ferroelectric orthorhombic HfO2, strontium substitutional on hafnium neighboring a strontium substitutional on hafnium (Sr_Hf–Sr_Hf), charge -1, spin 1/2, about C1 symmetry, nucleus: Sr with 8 O at 2.31 to 3.12 Å, part of the defect, 3.35 Å from the atom with the most spin by PBEsol on HSE06 geometries (remark: the electron may be partly the host's own; the isotropic part lacks core polarization) => isotropic ⁸⁷Sr hyperfine coupling a 0.10 MHz, axial ⁸⁷Sr hyperfine coupling b (A∥ = a + 2b) -0.05 MHz